First-principles data

Crystal, Symmetry, Method, Result
α-UNa2O4, -, r2SCAN meta-GGA, bulk over shear modulus 1.77; longitudinal sound speed 4.38 km/s; transverse sound speed 2.49 km/s; mean sound speed 2.76 km/s; Debye temperature 343 K; minimum lattice thermal conductivity 0.90 W/(m K)
Ni8SiAs2, C2/m, r2SCAN meta-GGA, unscreened plasma energy of free electrons 3.42 eV; least unscreened plasma energy over polarisations 2.72 eV; lowest plasmon 19.50 eV; plasmonic quality −ε1/ε2 at 633 nm 0.24; sunlight absorbed by an opaque piece 41 %; daylight through a 10 nm film 30 %
Cs6Cl5F, C2/m, r2SCAN+rVV10, volume 38.5 Å³/atom
RuCoBaAs2, I-4m2, r2SCAN meta-GGA, interband ε2 (0.5 eV) 17; interband ε2 (0.75 eV) 10; interband ε2 (1 eV) 18; interband ε2 (1.25 eV) 24; interband ε2 (1.5 eV) 21; interband ε2 (2 eV) 14
SrGe2As2, R-3m, HSE06 hybrid DFT, theoretical band gap 0.11 eV
Ta3MnMg3N8, R-3m, r2SCAN meta-GGA, mean Bader charge (Mg) 1.73 e; mean Bader charge (Mn) 1.60 e; mean Bader charge (Ta) 2.51 e; mean Bader charge (N) -1.79 e
Sn2SiSe4, Cm, r2SCAN+rVV10, distance to the next valence band 1.24 eV
Zn3Rb4CsF12, Im-3m, r2SCAN meta-GGA, nearest neighbours (Zn–F) 1.81 Å; nearest neighbours (Cs–F) 2.58 Å; nearest neighbours (Rb–F) 3.10 Å
MgCoIn4, Pmma, r2SCAN meta-GGA, plasma frequency 3.62 eV; rms Fermi velocity 5.46 ×10⁵ m/s; resistivity times mean free path 22.8 ×10⁻¹⁶ Ω m²; lowest plasma frequency 3.00 eV; highest plasma frequency 4.41 eV; resistivity times mean free path along best axis 15.4 ×10⁻¹⁶ Ω m²
Ga4Mn3, C2/m, r2SCAN meta-GGA, volume 15.5 Å³/atom
MoRb2As2O9, P-1, r2SCAN shifted to the HSE06 gap, onset of direct absorption at 1 per μm 4.35 eV; theoretical onset above band gap 0.03 eV; onset of direct absorption at 10 per μm 4.70 eV; direct absorption at 589 nm 0.00 per μm; efficiency of an ideal solar cell 0.5 μm thick by direct absorption 0.0 %
GaPdCa, Pbcm, r2SCAN meta-GGA, energy of formation -0.75 eV/atom
VSb4O12, P1, r2SCAN+U, energy of formation -1.64 eV/atom
Ga7Ta3, C2/m, r2SCAN meta-GGA, permittivity at 633 nm (ε1) 5.2; permittivity at 633 nm (ε2) 23
Ni2Fe, I4/mmm, r2SCAN meta-GGA, theoretical band gap 0.00 eV
ZnPt9Hf2, P4/mmm, r2SCAN meta-GGA, states at the Fermi level 0.53 per eV per atom